Simulation summary

According to PET-OMAD-S (machine-learned potential), Ba3SrAg4S6 (space group Cm) (on the lattice of Ba3SrAg4Se6) (remark: without LO-TO splitting) has a highest zone-center phonon frequency of 232 cm-1.
At the DFT-LDA level, Zn6SeS5 (space group P31m) (remark: doubtful: it includes the strain energy of another functional's geometry) shows an energy of mixing from ZnS and ZnSe in the P63mc structure of 3.594 meV/atom.
At the N12 level, HfNbSn (space group I4/mmm) shows a lowest optical phonon at the zone centre (negative if imaginary) of 73.98 cm⁻¹.
According to HSE, ZrOsIrAl (space group F-43m) (on the lattice of TiOsIrAl) has a computed band gap of 1.25 eV.
At the DD-r2SCANH level, nitrosyl fluoride (space group P2_12_12_1) shows a computed smallest direct gap of 7.065 eV.
At the r²SCAN level, Sr2SnGe2 (space group P2/m) shows a lattice constant a of 4.027 Å, a lattice constant b of 4.680 Å, a lattice constant c of 7.750 Å, a density of 5.169 g/cm³, a mean distance to the nearest neighbour of 2.908 Å and a mean distance from Ge to its 2 nearest neighbours of 2.507 Å.
According to GGA-PBEsol, Nb3Pd2 (space group I4/mmm) has a lowest optical phonon at the zone centre (negative if imaginary) of 81.59 cm⁻¹.
At the PET-MAD-S 1.6 (machine-learned potential) level, CaMg5Bi4 (space group P-3m1) (remark: without LO-TO splitting) shows a highest zone-center phonon frequency of 231 cm-1.
At the PET-OMAD-S (machine-learned potential) level, NbV2Mo (space group F-43m) shows a bulk modulus of 179 GPa.
According to WC, Al4N2PAs (space group P3m1) (on the lattice of Ga4N2PAs) has a density of states within about 0.2 eV of the Fermi level of 0.064 states/eV per atom.
According to B3LYP, Ruddlesden-Popper Ba2ZrO4 (at 6 GPa) has a computed band gap of 5.03 eV.
According to GGA-PBEsol, CaMo2O4 (space group I41/amd) (+2.4% uniaxial strain along [100]) has a volume of 11.5 Å³/atom.
At the HISS level, Ga2Al2As3Sb (space group C2) (-3% biaxial strain in the (001) plane, other dimensions held) (remark: without LO-TO splitting) shows a highest zone-center phonon frequency of 398 cm-1.
According to GGA-PBEsol, Ti4C2SiSn (space group P-6m2) has a lowest optical phonon at the zone centre (negative if imaginary) of 87.53 cm⁻¹, a resistivity from phonons at 300 K (in the basal plane) of 14.95 μΩ cm, a resistivity from phonons at 300 K (along c) of 31.98 μΩ cm, an electron-phonon coupling constant λ of 0.304 and an electrons' mean free path at 300 K of 9.084 nm.
At the optB88-vdW level, Rb2K2Sr3CaSb4 (space group Fmm2) shows a volume of 43.9 Å³/atom.
At the PET-MAD-S 1.6 (machine-learned potential) level, BaCa2I4Br2 (space group C2) shows a shear modulus (Hill average) of 6.53 GPa, a Young's modulus (Hill average) of 17.58 GPa, a highest zone-centre vibration of the computed cell of 199.6 cm⁻¹, an energy of mixing from BaCa2Br6 and BaCa2I6 in the P-31m structure of -0.180 meV/atom, a Poisson's ratio (Hill average) of 0.346 and a longitudinal speed of sound in a polycrystal of 2.691 km/s.